We ran DFT-r2SCAN on Al1 Au2 Ga2 [No. 194] and found that its ε2 at 3 eV excluding the intraband (Drude) term is 17 and its ε2 at 5 eV excluding the intraband (Drude) term is 4.6.

When Ba1 Cd1 O12 P4 [No. 14] is calculated with r2SCAN shifted to the HSE06 gap, the zero-frequency electronic refractive index is 1.61, the electronic dielectric constant is 2.59, the optical constant n at 589 nm is 1.62, the long-wavelength Δn is 0.007, the optical birefringence at 589 nm is 0.007 and the Abbe value is 76.

When Rh1 Si2 Sr1 [No. 11] is calculated with DFT-r2SCAN, the computed band-gap energy is 0.00 eV.

We ran DFT-r2SCAN on Al4 Ge1 Pd1 [No. 141] and found that its average volume per atom is 17.8 Å3/atom.